Compound  Symmetry  System  Method  Remark  Result
ScGeTe  -  thin (100)-oriented layer, film thickness ~10 Å, plane indexed on the ordered lattice, S replacing the outermost Te atoms  r²SCAN  doubtful: this method may have relaxed the cell to another structure than the given one  DOS within ~0.2 eV of E_F 0.382 states/eV per atom
rhombohedral Sn4CuNi2  R-3m, #166  -  HSE12s  -  DOS within ~0.2 eV of E_F 0.267 states/eV per atom
tetragonal Ga5Mn2  P4/mbm, #127  (100) surface, slab thickness = 13.0 Å  HISS  -  calculated bandgap energy 0.00 eV
Ba2CuN2  I4/mmm  Sr substituting for Ba, 1 in 10  SCAN+rVV10  -  DOS within ~0.4 eV of E_F 0.590 states/eV per atom
WRuNi2  P4/mmm  neutral H interstitial, 32-atom cell  BEEF-vdW  -  DOS within ~0.4 eV of E_F 0.734 states/eV per atom
monoclinic CrTe2I  C2/m, #12  two-dimensional crystal, 1-layer-thick film  LDA  -  E_vac − E_VBM 5.33 eV
tetragonal InNi2Lu2  P4/mbm, #127  (100) surface, slab thickness = 3.6 Å  optPBE-vdW  -  DOS within ~0.2 eV of E_F 0.668 states/eV per atom
hexagonal In3AuSr3Ge2  P-62m, #189  -  GGA-PBEsol  -  E_form -0.60 eV per atom
tetragonal In2Ba4O  I4_1/amd, #141  -  HISS  -  DOS within ~0.4 eV of E_F 0.151 states/eV per atom
orthorhombic NbCu3S2Te2  Cmm2, #35  neutral Nb vacancy, calculated in a cell of 32 atoms  r²SCAN  doubtful: the moment doesn't fit the electron count, so bands are partly filled on this k-mesh  net spin magnetization integrated over the cell 1.148 μ_B; largest on-site spin moment 0.164 μ_B
trigonal Ru2Mo3Nb4  P-3m1, #164  -  MS-PBEl  doubtful: it includes the strain energy of another functional's geometry  E_form -0.18 eV per atom
ScAsSe  Pnma  (001) surface, 13.6 Å film  GGA-PBEsol  -  surface energy per unit area 0.82 J/m^2